| compound | symmetry | case | theory | work function φ [eV] |
|---|---|---|---|---|
| TaNi6Cu5(001) surface | P2/m | t_film = 6.1 Å | DFT-PBEsol | 4.89 |
| RhPdZnGa(110) surface | P4mm | t_film = 10.7 Å | DFT (r2SCAN) | 4.87 |
| Ba2YS3(11-20) surface | P-3m1 | t_film = 12.5 Å | r2SCAN+rVV10 | 1.86 |
| Nb2VC2(001) surface | C2/m | t_film = 22.1 Å | DFT-PBEsol | 3.30 |